MACE-MPA-0 (machine-learned potential) run on CrCo2Ir2ZnGa2 (P4mm) finished: atomic volume = 13.0 Å³/atom
TM run on Au4Ga3La (P4/mmm) (remark: doubtful: the cell isn't fully relaxed) finished: atomic volume = 19.6 Å³/atom
vdW-DF3-opt1 run on Al8Ga4La2PdPt (I4/mmm) finished: atomic volume = 18.8 Å³/atom
PET-OMat-S (machine-learned potential) run on CCr2Ta (Cmmm) finished: atomic volume = 12.0 Å³/atom